DFT results

Crystal; Symmetry; Functional; per-axis rms displacement of Eu atoms from equilibrium at 0 K [Å]; per-axis rms displacement of Cl atoms from equilibrium at 0 K [Å]; per-axis rms displacement of F atoms from equilibrium at 0 K [Å]
Eu7Cl2F12; P-6; r2SCAN; 0.036; 0.057; 0.064